Simulation summary

- amorphous InGaZnO4 (cooled at 270 K/ps), O atom (bonded to 1 In, 2 Ga and 1 Zn; 3.58 Å from the defect) at an O vacancy (charge 0; the missing O was bonded to 1 In, 2 Ga and 1 Zn; nearest metals Ga at 1.5 Å, Zn at 1.7 Å, Ga at 2.4 Å, In at 2.5 Å and In at 3.5 Å): HSE06 on r2SCAN geometries (remark: such values missed their lab check; a learned potential made the glass) ¹⁷O quadrupolar coupling constant C_Q -2.41 MHz